Computed values

Formula, Symmetry, Method, Enthalpy of formation [eV atom⁻¹], observed
LaNaO₆Tc₂, Pmc2₁, r²SCAN+rVV10, -2.35, -
zeta-O₅V₂, -, r²SCAN+U, -2.26, O5V2 (Pmmn): formation enthalpy -373 kcal/mol (298 K)
CsOs2O6, Fd-3m, DFT (r2SCAN), -1.36, -
BiPd2O4, I41/a, DFT-PBE, -0.75, -
Be₂Pt, Pnma, DFT (r2SCAN), -0.62, -
CuSeS, P213, vdW-DF3-opt2, -0.14, -
Mn2Ni2SbAs, I-42d, DFT (r2SCAN), -0.38, -
LiO₈Sb₃, P2, DFT (LDA), -1.77, -